DFT results

Task: estimate the r²SCAN+U result for Cs2Cu3ZrF12 (space group R-3m).
Answer: ⟨V$_{Bader}$⟩(Cs) 37.9 Å3, ⟨V$_{Bader}$⟩(Cu) 9.0 Å3, ⟨V$_{Bader}$⟩(Zr) 9.8 Å3 and ⟨V$_{Bader}$⟩(F) 15.3 Å3

Q: What does DFT (r2SCAN) give for BaNiPu2S4 (space group Cmcm)?
A: The ⟨V$_{Bader}$⟩(Ba) is 26.1 Å3, the ⟨V$_{Bader}$⟩(Ni) is 13.5 Å3, the ⟨V$_{Bader}$⟩(Pu) is 20.3 Å3 and the ⟨V$_{Bader}$⟩(S) is 26.2 Å3.

Q: What does r²SCAN+rVV10 give for triclinic C$_{14}$H$_{14}$CuN$_4$O$_6$ (space group P$\bar{1}$)?
A: The ⟨V$_{Bader}$⟩(Cu) is 9.2 Å3, the ⟨V$_{Bader}$⟩(C) is 8.4 Å3, the ⟨V$_{Bader}$⟩(O) is 15.7 Å3, the ⟨V$_{Bader}$⟩(N) is 16.7 Å3 and the ⟨V$_{Bader}$⟩(H) is 6.3 Å3.

Task: estimate the DFT (r2SCAN) result for tetragonal RhNi$_9$Fe$_2$ (space group P4/mmm).
Answer: ⟨V$_{Bader}$⟩(Fe) 10.2 Å3, ⟨V$_{Bader}$⟩(Ni) 10.9 Å3 and ⟨V$_{Bader}$⟩(Rh) 14.4 Å3

Task: estimate the DFT (r2SCAN) result for Ti2CuAl (space group P4/mmm).
Answer: ⟨V$_{Bader}$⟩(Ti) 12.1 Å3, ⟨V$_{Bader}$⟩(Cu) 19.4 Å3 and ⟨V$_{Bader}$⟩(Al) 16.9 Å3

Q: What does DFT (r2SCAN) give for orthorhombic Al$_2$Ga$_3$Ca$_3$ (space group Cmcm)?
A: The ⟨V$_{Bader}$⟩(Ca) is 15.2 Å3, the ⟨V$_{Bader}$⟩(Ga) is 32.8 Å3 and the ⟨V$_{Bader}$⟩(Al) is 18.7 Å3.

Q: What does r²SCAN+U+rVV10 give for Cs2RbMnCl6 (space group I4/mmm)?
A: The ⟨V$_{Bader}$⟩(Cs) is 41.2 Å3, the ⟨V$_{Bader}$⟩(Rb) is 24.8 Å3, the ⟨V$_{Bader}$⟩(Mn) is 9.3 Å3 and the ⟨V$_{Bader}$⟩(Cl) is 33.6 Å3.

Task: estimate the r²SCAN+U result for Sr5Ca3Mn4Fe4O24 (space group Cm).
Answer: ⟨V$_{Bader}$⟩(Sr) 14.7 Å3, ⟨V$_{Bader}$⟩(Ca) 11.5 Å3, ⟨V$_{Bader}$⟩(Mn) 6.6 Å3, ⟨V$_{Bader}$⟩(Fe) 6.6 Å3 and ⟨V$_{Bader}$⟩(O) 11.7 Å3

Task: estimate the DFT (r2SCAN) result for cubic Au$_3$Lu$_3$Sb$_4$ (space group I$\bar{4}$3d).
Answer: ⟨V$_{Bader}$⟩(Lu) 15.7 Å3, ⟨V$_{Bader}$⟩(Au) 25.1 Å3 and ⟨V$_{Bader}$⟩(Sb) 28.1 Å3

Q: What does DFT (r2SCAN) give for monoclinic Pt$_5$Fe$_2$ (space group C2/c)?
A: The ⟨V$_{Bader}$⟩(Fe) is 9.6 Å3 and the ⟨V$_{Bader}$⟩(Pt) is 16.7 Å3.

Task: estimate the DFT (r2SCAN) result for tetragonal In$_4$YSr$_3$ (space group P4/mmm).
Answer: ⟨V$_{Bader}$⟩(Sr) 21.7 Å3, ⟨V$_{Bader}$⟩(Y) 19.1 Å3 and ⟨V$_{Bader}$⟩(In) 41.9 Å3

Task: estimate the DFT (r2SCAN) result for orthorhombic In$_5$Co$_2$Y (space group Immm).
Answer: ⟨V$_{Bader}$⟩(Y) 19.1 Å3, ⟨V$_{Bader}$⟩(Co) 17.9 Å3 and ⟨V$_{Bader}$⟩(In) 22.7 Å3